crystal  space group  system  functional  remark  result
Hf2ZrTiO8  P-42m, tetragonal  -1.2% biaxial strain in the (001) plane  PBEsol  -  electron effective mass m* 2.00 m₀
HfMo2Cr  P2/m, monoclinic  -  SevenNet-0 (machine-learned potential)  doubtful: it relaxed to a cell whose proportions differ from the given one's by over 8%  polycrystalline shear modulus in the Voigt-Reuss-Hill approximation 24.91 GPa; E_VRH 71.29 GPa; polycrystalline Poisson's ratio ν (Hill average) 0.431; longitudinal sound velocity vl (polycrystalline) 4.384 km s⁻¹; transverse acoustic velocity vT in polycrystalline form 1.528 km s⁻¹; Debye characteristic temperature from elastic data 203.4 K